Simulation summary

According to PBEsol on HSE06 geometries, a Sc–S defect pair (Sc_Al–S_N) in 2H-aluminum nitride (charge 0, spin 1/2, about Cs symmetry, nucleus: Al with 4 N at 1.85 to 1.95 Å, 2.81 Å from the atom with the most spin) has an aluminum-27 nuclear quadrupole coupling eQV_zz/h of 3.27 MHz and an integrated spin magnetization in the atom's Voronoi volume of 0.018 electrons.